First-principles data

With rev-vdW-DF2//r²SCAN+rVV10, we obtain for the reaction Hf(NO3)4 → Hf(NO3)3* + NO3* at a full inhibitor layer of butanethiol (bound by BuSH + OH* → C4H9S* + H2O; 3.3 per nm²), less one molecule per cell, on amorphous HfO2 with 6.7 OH per nm² (1.19 nm² cell) (remark: not checked against measurements; in the adsorbed product the ligand only bridges to the surface; one patch of a glass that a learned potential made) a reaction energy with the products still adsorbed, referenced to the separated reactants of -1.04 eV.
With optB88-vdW//r²SCAN+rVV10, we obtain for the reaction [C2H6N]* + Ru(cymene)(chd) → [C2H6N]Ru(cymene)* + chd (Ru(cymene)(chd) = (1,3-cyclohexadiene)(p-cymene)ruthenium) at a full inhibitor layer of bis(dimethylamino)dimethylsilane (bound by SiMe2(NMe2)2 → SiC4H12N* + C2H6N*; 1.1 per nm²) on TiN(100) (clean surface) (1.78 nm² surface unit cell) (remark: not checked against measurements; a spectator ligand has slipped on or left its metal) a ΔE, separated reactants → separated products of 0.95 eV.
Calculations on the reaction O-[C3H9Si]* + Y(MeCp)3 → O-Y(MeCp)2* + [C3H9Si]MeCp (Y(MeCp)3 = tris(methylcyclopentadienyl)yttrium) at a full inhibitor layer of (dimethylamino)trimethylsilane (bound by SiMe3(NMe2) + H* → SiC3H9* + C2H7N; 2.8 per nm²) on a-SiO2 slab with 4.1 surface OH per nm² (1.45 nm² surface unit cell) with HSE06-D3(BJ)//r²SCAN+rVV10 (remark: not checked against measurements; a spectator ligand has slipped on or left its metal; one patch of a glass that a learned potential made; the slab has a lower form) yield a reaction energy with the products still adsorbed, referenced to the separated reactants of 2.44 eV.